At the ωB97M-V/SMD//B3LYP-D4 level, Zr–O bond cleavage by F⁻ in the zirconium silicate cluster model Zr(OH)3-OSi(OH)3 in aqueous solution (with 3 extra explicit water molecules and 1 M etchant, route where the new group first attaches to the metal) (remark: this method missed its lab check; includes the metal's uptake of water; the metal may hold too few waters; forms with a further bridge, which can be much lower, were left out) shows an E(TS1) − E(separated reactants), Zr–F made and Zr–O broken of -113.4 kJ/mol.
According to ωB97M-V/SMD//B3LYP-D4, the aqueous cleavage of the Si-Br bond of Si(SiH3)3-Br (a cluster model of silicon after a halogen's etch) by water (6 further explicit waters, in pure water, associative path) (remark: this method missed its lab check; no saddle was found, so a constrained structure stands in for it) has an electronic energy of TS1 (Si–O bond formation) relative to the isolated reactants of -25.1 kJ/mol.